LAK on r2SCAN geometries gives an O atom (bonded to 1 In, 1 Ga and 2 Zn at 1.95 to 2.18 Å) in amorphous oxide with a metal composition of In:Ga:Zn = 2:1:2 (quenched structure 7, no defects) (remark: such values missed their lab check; a learned potential made the glass) a ¹⁷O quadrupole coupling constant (C_Q) of 2.22 MHz.